Calculated properties

scandium iodide ScI<sub>3</sub>, Ti replacing Sc (Ti<sub>Sc</sub>) in a sheet, on 1 of 8 sublattice sites by N12-SX => electron affinity χ 3.90 eV
Nb-Co-Ag compound Nb<sub>3</sub>Co<sub>4</sub>Ag (space group C2/m) by HSE06 => density of electronic states g(E) within roughly 0.4 eV on either side of the Fermi level 0.447 states/eV per atom, spin polarisation near the Fermi level 24.72 %, maximum atom-resolved spin moment 1.658 μ_B
ZrPt<sub>2</sub>S<sub>3</sub>Se<sub>3</sub> (space group P3m1), Te replacing Se (Te<sub>Se</sub>) (site 2 of 3), on 1 of 12 sublattice sites by optB88-vdW => theoretical max. energy gap near E<sub>F</sub> 0.356 eV, theoretical HOMO-LUMO energy gap ΔE<sub>HL</sub> 0.356 eV
strontium tantalum niobium oxide Sr<sub>2</sub>TaNbO<sub>6</sub> (space group P4/mmm), neutral Nb-on-Ta antisite (Nb<sub>Ta</sub>), 40-atom simulation cell by AM05 => density of electronic states g(E) within roughly 0.4 eV on either side of the Fermi level 0.249 states/eV per atom
Si<sub>6</sub>CGe<sub>5</sub> (space group Pm), neutral vacancy on the Si sublattice (V<sub>Si</sub>) (site 2 of 6), 24-atom simulation cell by r2SCAN => largest displacement magnitude among host-lattice atoms 0.502 Å
zirconium niobium oxide ZrNb<sub>3</sub>O<sub>6</sub> (space group R-3) by HSE06 => theoretical max. energy gap near E<sub>F</sub> 1.955 eV, theoretical HOMO-LUMO energy gap ΔE<sub>HL</sub> 1.955 eV
Sc-Pt-Ag compound Sc<sub>3</sub>Pt<sub>2</sub>Ag<sub>3</sub> (space group P-62m) by PBEsol => single-crystal elastic constant C33 120.6 GPa, single-crystal elastic constant C44 49.93 GPa, Poisson's ratio (Voigt–Reuss–Hill average) 0.338, longitudinal wave velocity of the polycrystalline aggregate 4.135 km/s, transverse sound velocity v<sub>t</sub> of the polycrystalline aggregate 2.046 km/s, θ<sub>D</sub> from the mean sound velocity 259.4 K
Mg-Rh-In compound Mg<sub>2</sub>Rh<sub>3</sub>In (space group Cmmm), (010)-oriented surface, 13.2 Å slab by r2SCAN => surface energy γ 1.81 J/m2
hafnium tungsten titanium oxide Hf<sub>2</sub>WTiO<sub>8</sub> (space group Immm), (001)-oriented surface, 10.1 Å slab by PBEsol => magnetization M 0.12 μ_B/atom
Ca<sub>2</sub>PN<sub>3</sub> (001) surface (space group Cmce), 5.6 Å slab by r2SCAN => surface energy γ 1.29 J/m2
Ti-Nb-Sn compound Ti<sub>2</sub>NbSn (space group P4/mmm) by PBEsol => density of electronic states g(E) within roughly 0.4 eV on either side of the Fermi level 0.847 states/eV per atom
CrB-type NiB by PBEsol => density of electronic states g(E) within roughly 0.4 eV on either side of the Fermi level 0.312 states/eV per atom
GaAl2As3 (space group Cmc21) by r2SCAN => theoretical E<sub>gap</sub> 1.66 eV
V-Au compound V<sub>5</sub>Au (space group Cmmm), (100)-oriented surface, 8.7 Å slab by r2SCAN+SOC => work function Φ 4.86 eV
CaNiIn2 (space group Cmcm), (001) surface, 3.8 Å film by r2SCAN+rVV10 => density of electronic states g(E) within roughly 0.2 eV on either side of the Fermi level 1.040 states/eV per atom
ordered ZnS<sub>0.25</sub>Se<sub>0.75</sub> (space group Cm) by HSE06 => theoretical E<sub>g</sub> (direct) 2.458 eV